## NbSnTiZn [#47], neutral point defect v_Sn, cell size N_atoms = 32
HSE06 results
density of states within about 0.4 eV of the Fermi energy: 0.428 states/eV per atom

## CdGaNO(010) surface [#29], 13.8-Å-thick slab
LDA results
remark: doubtful: it includes the strain energy of another functional's geometry
surface energy: 1.10 J m-2

## Ge3Mg4Sr [#123], neutral point defect v_Mg, cell size N_atoms = 32
r2SCAN+SOC results
density of states within about 0.4 eV of the Fermi energy: 0.201 states/eV per atom

## Al8CuRh2 [#12], neutral point defect v_Rh, 33-atom cell, chemical potentials of the pure elements
vdW-DF2 results
remark: doubtful: it includes the strain energy of another functional's geometry
formation energy E_f: 3.17 eV

## Co7Cr [#187]
PBEsol results
remark: doubtful
lattice parameter a: 4.927 Å
length of lattice vector c: 3.926 Å

## Ag5Cu4 [R3]
r2SCAN results
lattice parameter a: 4.819 Å
length of lattice vector c: 19.94 Å

## Ir4Pt4Cu5Ni [P1]
HISS results
calculated bandgap energy: 0.00 eV

## Co2CrGe Heusler alloy(110) surface, 4.0-Å-thick slab
HSE06 results
net magnetization: 1.54 Bohr magnetons per atom